First-principles data

revPBE run on Ag₂O₂Pb (C2/c) finished: formation energy per atom = -0.52 eV atom⁻¹
r2SCAN run on Ni₃Ru (R3̄m) (remark: doubtful: it includes the strain energy of another functional's geometry) finished: formation energy per atom = 0.15 eV atom⁻¹
PBEsol run on ordered Hf₀.₂₅Zr₀.₇₅Si (Pmmm) finished: formation energy per atom = -0.62 eV atom⁻¹
rev-vdW-DF2 run on S₃SeSnW (P3m1) finished: formation energy per atom = -0.41 eV atom⁻¹